According to RPBE + dilute-defect thermodynamics, AuAl [P21/m] (0.2 at.% excess Al, cell with β = 92°) (remark: the same calculation in r2SCAN missed its lab check on diffusion in compounds; a lower path may exist) has an effective activation energy at 300 °C of diffusion by the Au vacancy, formation plus migration (across (100)) of 1.38 eV, an effective activation energy at 300 °C of diffusion by the Al antisite-vacancy pair, formation plus migration (across (100)) of 1.25 eV, an effective activation energy at 300 °C of diffusion by the Au antisite-vacancy pair, formation plus migration (across (100)) of 3.55 eV, an effective activation energy at 300 °C of diffusion by the divacancy, formation plus migration (across (100)) of 1.95 eV and an effective activation energy at 300 °C of diffusion by the Al interstitial, formation plus migration (across (100)) of 1.79 eV.